Computed values

r2SCAN meta-GGA predicts that diffusion of the interstitial O along the coincidence interface of Si-terminated CoSi2(111) with β-Si3N4(0001) (4:1 lattice match, 0° rotation, strains of -1.2% and -1.2% in Si3N4) (remark: this method missed its lab check; an idealized interface; depends on the coverage, as the cell is narrow) has a segregation energy of the defect from the CoSi2 lattice interior (negative = trapped at the boundary) of -2.37 eV.
r2SCAN meta-GGA predicts that diffusion of the pair of substitutional As and a vacancy on Si sites along the Σ5 (310)[001] symmetric tilt grain boundary in fluorite CoSi2 (remark: not checked against measurements) has a segregation energy of the defect from the CoSi2 lattice interior (negative = trapped at the boundary) of -1.76 eV.